[HISS] Pb4Zr3O10 [I4/mmm, tetragonal], fixed Ba4Zr3O10 cell: computed Eg (direct) = 3.576 eV
[PBEsol+DMFT] Pd2In [Fd-3m]: largest long-lived d-shell local moment in the paramagnetic state = 0.041 μB, maximum equal-time d-shell moment = 0.701 μB, mass enhancement m*/m = 1.059
[LDA] Ta2Ag3Pd [Pm, monoclinic] (remark: doubtful: it includes the strain energy of another functional's geometry): excess enthalpy over a mechanical mixture of Cmcm TaPd2 and Cmcm TaAg2 = -17.66 meV atom⁻¹
[DSH] ordered Cs0.5Rb0.5InI3 [Cm, monoclinic], fixed CsRbIn2Br6 cell: computed Eg (direct) = 3.557 eV